Simulation summary

NiAs-type niobium(II) sulfide (space group No. 194)
functional: r2SCAN meta-GGA
a: 3.297 Å
c-axis length: 6.632 Å
calculated density: 6.649 g/cm^3
nearest-neighbor distance averaged over all atoms: 2.524 Å
smallest interatomic separation: 2.524 Å
experiment: a = 3.32, c = 6.46 Å (NiAs type)

MoNi2Si2 (space group P4/mbm), (100) surface, 13.4 Å film
functional: r2SCAN meta-GGA
E_vac − EF: 5.2 eV